Simulation summary

- V_C close to the interface between nitrided SiO$_2$ and the polar faces of 4H-SiC, 5.8 Å into the 4H-SiC from interface 2, the C face, (000-1), of 4H-SiC against nitrided SiO2, at a site bonded to 4 Si, Fermi level at the VBM of 4H-SiC, against graphite: HISS (remark: one site in one model; not checked against measurements) formation energy of the +2 charge state 1.45 eV, formation energy of the +1 charge state 3.32 eV, formation energy of the 0 charge state 5.32 eV, formation energy of the -1 charge state 8.60 eV, formation energy of the -2 charge state 11.74 eV
- alpha-quartz GeO2 (space group P3121), Mg on Ge's site, net spin 0 μB at charge 0 and 1 μB at charge -1, in a metastable form at charge 0: r2SCAN (remark: it has rearranged away from the named sites; this method missed its lab check) (0/1−) defect level above the top of the valence band 0.84 eV, (0/1−) defect level below the bottom of the conduction band 3.38 eV
- NH$_3$* decomposition to NH$_2$* + H* over Ru(10-15) in the presence of coadsorbed ethylcyclopentadienyl (EtCp) at 1.8 nm⁻², slab area 1.69 × 10⁻¹⁴ cm² per cell: harmonic transition-state theory on rev-vdW-DF2 (remark: this method missed its lab check on clean surfaces' barriers; any barrier to entering the layer is left out) log₁₀ of the reaction probability per gas-surface collision at 300 °C, without blocking by the layer -0.8
- a-InGaZnO (In:Ga:Zn = 3:1:1), In atom (bonded to 5 O; 2.93 Å from the defect) at interstitial H (charge -1; as a hydroxyl; nearest metals Zn at 2.6 Å, In at 2.9 Å, In at 2.9 Å, Ga at 3.0 Å and In at 3.1 Å): HSE06 on r²SCAN geometries (remark: such values missed their lab check, which had only other elements; a learned potential made the glass; it may ionize in a larger cell; metals trap two of the electrons, and in HSE06 such forms are almost never as stable as charge +1) ¹¹⁵In quadrupole coupling C_Q (eQV_zz/h) -155 MHz